DFT results

With MS2, we obtain for Dy2O3 (Ia-3) a lattice parameter a of 10.542 Å. Measurements on it find a = 10.65 Å (D5_3 (bixbyite type), diffraction). With DFT-PBE, we obtain for SrCu2O2 (I41/amd, no. 141) a lattice parameter a of 5.554 Å and a unit-cell edge length c of 9.831 Å. In the lab, SrCu2O2 (I41/amd) shows a = 5.48 Å (single crystal, X-ray diffraction). With r2SCAN+D4, we obtain for A15 Cr3Si a lattice parameter a of 4.488 Å. When Cr3Si (Pm-3n) is measured, a = 4.556 Å (A15). With PBE+U, we obtain for CoP3 (Im-3) a lattice parameter a of 7.729 Å. In experiments on CoP3 (Im-3), a = 7.707 Å (skutterudite, 298 K).